Computed values

Calculations on B1-phase GaN with Mg occupying 33.3% and Ta occupying 16.7% of cation sites (σ = 0, single SQS configuration, Ga$_{24}$Mg$_{16}$Ta$_8$N$_{48}$) with r2SCAN+rVV10 (remark: the same calculation in HSE06 missed its lab check) yield a theoretical E$_g$ (counting any defect levels) of 1.9 eV.

With r2SCAN meta-GGA, we obtain for polar orthorhombic (Pca21) HfO2 with Ca on 3.12% of the cation sites and compensating vacancies on 1.56% of the O sites (clamped to the polar phase's (001) plane at 0% biaxial strain, in its own lowest orientation, one quasi-random Hf31CaO63 cell) (remark: not checked against measurements) a theoretical E$_g$ (counting any defect levels) of 4.1 eV.

With HSE06 on r2SCAN+rVV10 geometries, we obtain for SrTiO$_3$ (perovskite, 4 f.u.) with 1 La-for-Sr and 1 Na-for-Sr substitutions (most stable of the configurations tested, unstressed, P1 space group) (remark: not checked against measurements; its symmetry isn't settled) a theoretical E$_g$ of 3.7 eV.

With r2SCAN+rVV10, we obtain for wurtzite GaN with Mg on 4.17% of the cation sites and Ge on 4.17% of the cation sites (stress-free, one quasi-random Ga44Mg2Ge2N48 cell) (remark: the same calculation in HSE06 missed its lab check) a theoretical E$_g$ (counting any defect levels) of 2.3 eV.

Calculations on rutile-phase TiO$_2$ containing 2 Al in place of Ti and 1 vacant O site per 16 formula units (lowest-energy config. found, fully strained (101) epi film on RuO$_2$, SG P1) with DFT (PBEsol) (remark: not checked against measurements; the rutile cell can't hold a distortion that may lower it; for one orientation of the dopants) yield a theoretical E$_g$ of 2.0 eV.

Calculations on ZrO$_2$ (polar orthorhombic Pca2₁) doped with Ca on 3.12% of the cation sublattice and charge-balanced by vacancies on 1.56% of O sites ((111) film, equibiaxial strain +3%, one SQS realization (Zr$_{31}$CaO$_{63}$), lowest unconstrained path found for polarization switching in 32 f.u.) with HSE06 on r2SCAN+rVV10 geometries yield a theoretical E$_g$ (at the transition state) of 5.2 eV.

With DFT (PBEsol), we obtain for t-Hf$_{0.5}$Zr$_{0.5}$O$_2$:Al (P42/nmc) with 12.5% Al on the cation sublattice and 3.12% charge-compensating V_O on the O sublattice (0% biaxial strain relative to the polar phase's (111) plane, lowest-energy orientation for this phase, one Hf$_{14}$Zr$_{14}$Al$_4$O$_{62}$ SQS cell) (remark: not checked against measurements; the tetragonal cell is distorted, and is tetragonal only on average) a theoretical E$_g$ (counting any defect levels) of 3.8 eV.

Calculations on monoclinic Hf$_{0.5}$Zr$_{0.5}$O$_2$, space group P21/c, with Y on 6.25% and Ta on 6.25% of cation sites (-2% biaxial strain relative to the polar phase's (001) plane, lowest-energy orientation for this phase, one Hf$_{14}$Zr$_{14}$Y$_2$Ta$_2$O$_{64}$ SQS cell) with HSE06 on r2SCAN+rVV10 geometries (remark: not checked against measurements) yield a theoretical E$_g$ (counting any defect levels) of 5.2 eV.

With HSE06 on r2SCAN+rVV10 geometries, we obtain for cation-deficient wurtzite AlN with 4.17% of cation sites vacant to compensate Zr on 12.5% of cation sites (zero stress, single Al$_{40}$Zr$_6$N$_{48}$ SQS, homogeneous polarization switching via the nonpolar h-BN-like phase) a theoretical E$_g$ (at the transition state) of 3.4 eV.

Calculations on a parallel heterobilayer of PtSe$_2$ on SnS$_2$ with AbC AbC stacking (sites labeled bottom to top, uppercase for anions and lowercase for cations, strained to the same lattice parameter) with HSE06 on r2SCAN+rVV10 geometries (remark: not checked against measurements) yield a theoretical E$_g$ of 1.0 eV.

With HSE06 on r2SCAN+rVV10 geometries, we obtain for HfO$_2$ (polar orthorhombic Pca2₁) doped with Sm on 12.5% of the cation sublattice and charge-balanced by vacancies on 3.12% of O sites (σ = 0, one Hf$_{28}$Sm$_4$O$_{62}$ SQS supercell, coherent polarization reversal with polar/spacer layer exchange) (remark: 4f levels left out) a theoretical E$_g$ (at the transition state) of 5.4 eV.

With HSE06 on r2SCAN+rVV10 geometries, we obtain for titanium-doped tetragonal-phase Hf$_{0.5}$Zr$_{0.5}$O$_2$ (P42/nmc), doping level 6.25% of cation sites (-1% biaxial strain relative to the polar phase's (111) plane, lowest-energy orientation for this phase, one Hf$_{15}$Zr$_{15}$Ti$_2$O$_{64}$ SQS cell) (remark: not checked against measurements; the tetragonal cell is distorted, and is tetragonal only on average) a theoretical E$_g$ (counting any defect levels) of 5.1 eV.